First-principles data

Task: estimate the r2SCAN result for the Al1 Cu2 Ta1 (110) surface (P4/mmm) (t_film = 4.0 Å).
Answer: mean distance to the nearest neighbour 2.528 Å, distance between the film's outermost nuclei 2.620 Å and shortest distance between two atoms 2.495 Å

Task: estimate the PBEsol result for a (100)-oriented film of Ge1 Pt2 Sr1 Zn1 (film thickness ~9 Å, plane indexed on the ordered lattice, Pd replacing the outermost Pt atoms).
Answer: mean distance to the nearest neighbour 2.613 Å, height between the outermost atoms 6.620 Å and distance from a replaced site to the nearest atom of the rest of the film 2.427 Å

Q: What does r2SCAN give for the Pt2 Sn1 (100) surface (I4/mmm) (t_film = 7.8 Å)?
A: The mean distance to the nearest neighbour is 2.637 Å, the distance between the film's outermost nuclei is 6.493 Å and the shortest distance between two atoms is 2.581 Å.

Q: What does r2SCAN give for the B3 Fe1 Mn1 (001) surface (Cmcm) (t_film = 10.3 Å)?
A: The mean distance to the nearest neighbour is 1.896 Å, the distance between the film's outermost nuclei is 8.945 Å and the shortest distance between two atoms is 1.653 Å.